Computed values

When HfS2, P-3m1 phase, with 2.08% of Hf replaced by Nb (3.1 × 10^20 cm^-3) (bulk layered crystal, periodic array of neutral dopants, at the undoped r2SCAN+rVV10 lattice, site symmetry 2/m, no spin-orbit coupling) is calculated with LAK on r2SCAN+rVV10 geometries (remark: not checked against measurements; another form is close in energy, and other methods may prefer it), the calculated mean energy of the second-lowest majority-spin Nb d gap level relative to the VBM is 1.42 eV, the calculated bottom of the second-lowest majority-spin Nb d level in the gap (above the valence band edge) is 1.29 eV, the calculated top of the second-lowest majority-spin Nb d level in the gap (above the valence band edge) is 1.50 eV, the filling of the second-lowest majority-spin Nb d level in the gap is 0.0 % and the share on Nb of the second-lowest majority-spin Nb d level in the gap is 57 %.